Calculated properties

## Rh(CH2CHCH2)3 on H-precovered Rh(111) (12.7 H/nm²), supercell area of 1.57 nm²
rev-vdW-DF2 results
remark: this method missed its lab check on clean surfaces
adsorption energy E_ads (negative = bound): -1.09 eV

## N occupying the oxygen site in amorphous 3:1:1 In-Ga-Zn oxide, original O coordination: 1 Ga at 1.86 Å, 1 Zn at 2.06 Å, 2 In at 2.34 and 2.48 Å, electron chemical potential at the CBM, referred to half a molecule each of N2 and O2
HISS results
remark: a learned potential made the glass; not checked against measurements, and a related check on crystals missed; a single hole may be bound too weakly; one site in one model
ΔEf (charge 0): 4.76 eV

## Lu3Ni2Ge3 (Cmcm), r2SCAN-relaxed structure, a < b < c
HSE06 + Boltzmann transport with a constant mean free path results
remark: the same calculation in r2SCAN missed its lab check; so anisotropic that a polycrystal's value can lie far from the mean
Hall carrier density at 295 K from the absolute value of the average Hall coefficient: 1.16 ×10²² cm⁻³
Hall mobility at 295 K divided by the mean free path in nm: 1.81 cm2/V·s

## In-Ga-O in the amorphous phase (In:Ga at. ratio 3:1), Ga atom (neighbours O at 1.81, 1.84 and 1.85 Å; H at 1.58 Å; nearest metal In at 3.01 Å; 1.58 Å from the defect) at an O vacancy holding two H (charge +2; as one H on metal and a hydroxyl; the missing O was bonded to 1 In and 2 Ga; nearest metals Ga at 1.7 Å, Ga at 2.2 Å, In at 2.4 Å, In at 3.2 Å and Ga at 3.4 Å)
r2SCAN meta-GGA results
remark: not checked against measurements; a learned potential made the glass; includes a lasting rearrangement of the glass; without the cell's charged background, about 0.2 eV higher per unit of positive charge; with the core hole its sign may differ
initial-state chemical shift of the Ga 1s binding energy from its mean in the defect-free film: 0.37 eV
initial-state Ga 1s core-level binding energy shift relative to the same atom in the defect-free structure: 0.36 eV

## Pb2BiAuTe2S3 (Pmmn), r2SCAN structure, axes a < c < b
r2SCAN+SOC + Boltzmann transport with a constant relaxation time results
remark: the same calculation in r2SCAN missed its lab check on Hall coefficients for a constant mean free path; without dispersion, so weakly bound layers or chains may lie too far apart; so anisotropic that a polycrystal's value can lie far from the mean; numerically unsure, as it hardly conducts in one direction
ordinary Hall coefficient for B ∥ a and ωcτ ≪ 1 at 295 K (RH < 0 for electrons): 2.71 ×10⁻¹⁰ m³/C
ordinary low-field Hall coefficient RH for B ∥ b at 295 K (negative for electrons): 78.2 ×10⁻¹⁰ m³/C
ordinary part of the weak-field Hall coefficient at 295 K for H//c (RH < 0 if electron-like): -34.6 ×10⁻¹⁰ m³/C
direction-averaged ordinary low-field Hall coefficient RH at 295 K (negative for electrons): 15.4 ×10⁻¹⁰ m³/C

## gaseous GeFI2, name: fluorodiiodogermyl radical
ωB97M-V without VV10//ωB97X-D3(BJ) results
remark: not checked against measurements
mean static electronic polarizability ⟨α⟩: 16.0 Å^3

## hydrogen-terminated Si-face 4H-SiC(0001) surface (one H on each surface Si), band of the Si-H stretch of SiH bonded to three C (12 modes per cell), 1.0 nm² surface cell
r2SCAN+rVV10 results
remark: not checked against measurements
infrared intensity per cell for polarization perpendicular to the surface: 210 km/mol

## adsorbate-free Cu(111), F atom (bonded to Hf, and to Cu of the surface; one of 2 alike) of intact adsorbed HfF4, at a coverage of 1.14/nm²
RPBE ΔSCF on r2SCAN+rVV10 geometries results
remark: not checked against measurements
BE(F 1s) + Φ(adsorbate-free surface) − BE(F 1s, F bonded to Hf in HfF4 gas): -3.70 eV

## dissociation of adsorbed CH3CH2CH into adsorbed CH3CH2C and H on Ir(111)
harmonic transition-state theory on optB88-vdW//rev-vdW-DF2 results
remark: the same calculation in rev-vdW-DF2 missed its lab check on barriers; the saddle is mainly another motion than the bond's breaking
log10 k_fwd (s⁻¹) at 200 °C: 12.0
log10 k_fwd (s⁻¹) at 300 °C: 12.1
log10 k_fwd (s⁻¹) at 400 °C: 12.2
300 °C reverse rate constant per site at unit coverages, log10(k/s⁻¹): 3.4

## TaN (P-6m2), free-standing 1.17 nm thick (11-20) film, 8 atomic layers
RPBE on rescaled r2SCAN geometries results
remark: functionals differ widely on its moments
largest local magnetic moment on any atom: 0.34 μB
algebraically smallest magnetic moment on any atom (largest moment defined as positive): 0.00 μB
net magnetic moment per 16-atom cell (sum of atomic moments): 0.82 μB

## amorphous In-Ga-Zn oxide (In:Ga:Zn = 1:3:6), Ga atom (bonded to 4 O; 3.94 Å from the defect) at an O vacancy holding two H (charge 0; as two H on metals; the missing O was bonded to 1 Ga and 3 Zn; nearest metals Ga at 1.9 Å, Zn at 2.0 Å, Zn at 2.0 Å, Zn at 2.3 Å and Ga at 3.4 Å)
LAK on r2SCAN geometries results
remark: such values missed their lab check; a learned potential made the glass
⁷¹Ga NMR quadrupolar coupling parameter C_Q: 17.5 MHz

## gas-phase reaction MoOF4 + Si(OCH3)(OSiH3)3 → MoO(OSi(OSiH3)3)F3 + CH3F, second reactant: a molecular model of a methoxy group; surface modeled: silica
ωB97X-D3(BJ) results
length of the newly formed C–F bond in the second product: 1.39 Å
Mayer bond order of the new C-F bond in the second product: 0.86
q(C) (Hirshfeld, second product): -0.01 e

## ordered Hf0.5Zr0.5O2 (Pc), H interstitial, polar orthorhombic polymorph, (001) planes occupied alternately by hafnium and zirconium, defect with net charge 0, electron spin 1/2 and symmetry close to C1
PBEsol on HSE06 geometries results
remark: this charge is never the stable one
total spin-up minus spin-down population of the H atoms: 0.18 electrons
total spin-up minus spin-down population of the Hf atoms: 0.11 electrons
total spin-up minus spin-down population of the O atoms: 0.28 electrons
total spin-up minus spin-down population of the Zr atoms: 0.42 electrons

## freestanding (101)-oriented HfO2 thin film 4 cation layers thick, cut from the ferroelectric orthorhombic Pca2_1 phase, polar axis [001], positive face: F⁻ added, negative face: O → F, 1 each per 36 Å²
r2SCAN+rVV10 results
remark: not checked against measurements
mean bond length of F bound to 1 cation (at the polarization's positive face): 1.93 Å
mean Bader charge of F bound to 1 cation (at the polarization's positive face): -0.73 e
average bond length of 2-fold coordinated O at the positive polar surface: 2.00 Å
⟨q_Bader⟩ of O_2c at the positive polar surface: -1.26 e
average bond length of 3-fold coordinated O at the positive polar surface: 2.11 Å
⟨q_Bader⟩ of O_3c at the positive polar surface: -1.31 e

## NO(ads) on TiN(111) with NH termination, one NH on every next nitrogen lattice site, adsorbed as the whole molecule, 1.08 per square nanometre
rev-vdW-DF2 results
remark: an idealized termination; a bond of the surface opens
minimum N-Ti distance between adsorbate N and surface Ti: 1.93 Å

## isolated system of one neutral hydrogen atom and one neutral platinum atom, lowest electronic state found, relative to the separated-atom limit
scalar-relativistic r2SCAN results
remark: not checked against measurements
interaction energy ΔE_int at 0.07 Å: 8432.1 eV
interaction energy ΔE_int at 0.1 Å: 4796.6 eV
interaction energy ΔE_int at 0.125 Å: 3276.6 eV
interaction energy ΔE_int at 0.15 Å: 2338.5 eV
interaction energy ΔE_int at 0.2 Å: 1295.8 eV
interaction energy ΔE_int at 0.25 Å: 789.4 eV